Calculated properties

A Pb dopant on an In site (next to 1 In, 1 S and 2 Se) in a sheet of In<sub>3</sub>GaSe<sub>3</sub>S (8.33% Pb-doped) was studied in rev-vdW-DF2, where its work function Φ equals 5.0 eV.
When GaAs (zinc-blende, F-43m) is measured, the surface energy is 0.86 J/m² ((110) face). Within CHGNet 0.3.0 (machine-learned potential), 2H-GaAs (10-10) (t<sub>film</sub> = 13.7 Å) is found to have a surface energy of 0.2 J m-2.